Calculated properties

| crystal | space group | theory | remark | average volume per atom [Å3/atom] |
|---|---|---|---|---|
| CsK2InF4 | Cm | PET-MAD-S 1.6+D3(BJ) (machine-learned potential) | - | 22 |
| intermetallic ZrTiPd | No. 123 | PET-OMAD-S (machine-learned potential) | - | 17 |
| La2PdPtSi2 | Pc | GGA-PBEsol | - | 22 |
| LaH₂F | No. 186 | PET-MAD-S 1.6 (machine-learned potential) | - | 13 |
| VMoPd4 | P4/mmm | GGA-PBEsol | - | 14 |
| CaFe₂SiP | No. 107 | GGA-PBEsol | - | 14 |
| AuAl8 | I4/mmm | r²SCAN | - | 16 |
| indium cadmium titanium chloride InCdTiCl₆ | No. 149 | GGA-PBEsol | - | 28 |
| intermetallic NiSn₃ | No. 176 | PET-OMat-S (machine-learned potential) | - | 23 |
| Bi₂SeO₆ | No. 68 | r²SCAN+D3(BJ)-ATM | - | 14 |
| CsTlSe2 | I4/mcm | PET-MAD-S 1.6 (machine-learned potential) | - | 35 |
| intermetallic FePtCo₂Mn₈ | No. 6 | HSE | doubtful: the cell isn't fully relaxed | 15 |